Simulation summary

gallium aluminum arsenide (GaAlAs2) [No. 156], (11-20)-oriented surface, thickness t = 10.0 Å; PBE+D4; electron affinity 4.0 eV